DFT results

HfZr3N2 in Amm2, (010) surface, 15.2-Å-thick slab; rev-vdW-DF2; density of states N(E) averaged over approximately E_F ± 0.2 eV 0.669 states/eV per atom
titanium disilicide (TiSi2) in P3_212; r2SCAN+SOC; density of states N(E) averaged over approximately E_F ± 0.4 eV 0.380 states/eV per atom
Ta2N in P-31m, Sc substituting for Ta, 1 in 18; r2SCAN+rVV10; substitution energy E_sub -0.91 eV
pyrite PdN2 in Pa-3; GGA-PBEsol; unit-cell edge length a 4.848 Å; ρ 7.836 g cm⁻³; average distance from each atom to its closest neighbor 1.569 Å; shortest interatomic distance 1.295 Å
Zr2InC in R-3m, neutral B interstitial, 52-atom cell; r2SCAN+SOC; density of states N(E) averaged over approximately E_F ± 0.4 eV 0.311 states/eV per atom
Pb5SnTe6 in P-3m1; r²SCAN; unit-cell edge length a 4.602 Å; lattice constant c 22.57 Å
SrGa2B2O7 in Cmcm, N substituting for O (site 4 of 4), 7.14% N; r2SCAN+D3(BJ)-ATM; total spin moment per cell 1 μB; maximum site-projected spin moment 0.486 μB
M-type yttrium tantalate, molybdenum on the yttrium site (Mo_Y), substitution level 1/8; HSE; unit-cell edge length a 6.949 Å; lattice parameter b 10.97 Å; lattice constant c 5.016 Å; mean dopant-site bond length (CN = 8) 2.367 Å; relative change in mean atomic volume -0.635 %
Au6Ag5Sn in C2/m; SevenNet-l3i5 (machine-learned potential) (remark: without LO-TO splitting); highest Γ-point phonon frequency 150 1/cm
HfTi4C2N3 in R3m, tin on the titanium site (Sn_Ti) (site 3 of 4), substitution level 1/16; rev-vdW-DF2; density of states N(E) averaged over approximately E_F ± 0.4 eV 0.339 states/eV per atom
Ti2Ta2C3 in C2/m, (001) surface, 10.4 Å film; GGA-PBEsol; surface energy γ 2.48 J m-2
Sr4AuZn3 in Pmm2; r2SCAN+SOC; density of states N(E) averaged over approximately E_F ± 0.4 eV 0.739 states/eV per atom
PdTeI in P42/mmc, Br substituting for Te, 1 in 8; HSE (remark: doubtful: the cells may differ in a second way, such as a distortion that only some of them made, so their differences needn't come from the stated change); density of states N(E) averaged over approximately E_F ± 0.4 eV 0.301 states/eV per atom
Ba3Au2Zn2As4 in P-3m1, Mg substituting for Au, 1 in 6; PET-OMat-S+D3(BJ) (machine-learned potential); substitution energy E_sub 0.36 eV
GaAlS3 in Cmc21, sheet, 1 layer; r2SCAN+D3(BJ); E_f -1.07 eV per atom
RbNaCuAs in Ama2; GGA-PBEsol; reciprocal of the direction-averaged inverse hole effective mass 0.942 mₑ; modulus of rigidity (Hill average) 5.46 GPa; VRH-averaged elastic modulus E 15.25 GPa; Γ-point frequency of the computational cell's topmost phonon branch 286.5 1/cm; Poisson's ratio (Hill) 0.396; polycrystalline P-wave velocity 2.834 km/s
Nb2V3Al in P6_3/mmc; r²SCAN; unit-cell edge length a 4.910 Å; lattice constant c 8.723 Å
Cd2Zn2S3Se in R3m, gold on the cadmium site (Au_Cd) (site 1 of 4), substitution level 1/12; HSE (remark: doubtful); total spin moment per cell 0.000 μB; maximum site-projected spin moment 0.042 μB
Sn2HgBi2 in P-1, (001) surface, 17.2-Å-thick slab; HSE12 (remark: doubtful: it includes the strain energy of another functional's geometry); surface energy γ 0.38 J m-2
Sc2FeS4 in I4_1/amd; HSE; maximum site-projected spin moment 3.499 μB
CaY2Cu6 in P6/mmm, (10-10) surface, 12.5-Å-thick slab; SG4; E_vac − E_F 3.61 eV
HfTiBi in Pnma; GGA-PBEsol; volume 20.8 A^3/atom
Cu2SnGeO6 in Pmm2; rev-vdW-DF2; density of states N(E) averaged over approximately E_F ± 0.4 eV 0.387 states/eV per atom
NbW3Mo2 in P4/mmm, (101) surface, 12.0-Å-thick slab; GGA-PBEsol; E_vac − E_F 4.10 eV
Pu3Ga in Pm-3m, (111) surface, 5.1-Å-thick slab; EV93 (remark: not the ground state); density of states N(E) averaged over approximately E_F ± 0.2 eV 3.381 states/eV per atom; spin polarisation near the Fermi level 84.44 %; maximum site-projected spin moment 5.800 μB
TiRh3 in Pm-3m, W substituting for Ti, 1 in 8; r²SCAN; substitution energy E_sub 1.21 eV
SrMgAgAl2 in Imm2, (010) surface, 6.8-Å-thick slab; GGA-PBEsol; density of states N(E) averaged over approximately E_F ± 0.2 eV 0.660 states/eV per atom
Sn5Ge8Si in Cm, Sb substituting for Sn (site 2 of 5), 1 in 15; HSE; substitution energy E_sub 0.45 eV
Pu2Ni2Sn in P4/mbm, (100) surface, 3.5-Å-thick slab; GGA-PBEsol (remark: not the ground state); average distance from each atom to its closest neighbor 2.489 Å; film thickness (nucleus to nucleus) 2.596 Å; shortest interatomic distance 2.352 Å
Ca2MgAu3Al4 in C222, Ga substituting for Al (site 1 of 3), 1 in 12; r²SCAN; substitution energy E_sub 0.24 eV
Li3NbO4 in I-43m, S substituting for O (next to 3 Li and 3 Nb), 1 in 16; GW (G0W0 from r2SCAN); calculated widest gap in the density of states around E_F 5.402 eV; calculated occupied-unoccupied gap 5.402 eV
Zr2Nb in P4/nmm; optB88-vdW; density of states N(E) averaged over approximately E_F ± 0.2 eV 1.474 states/eV per atom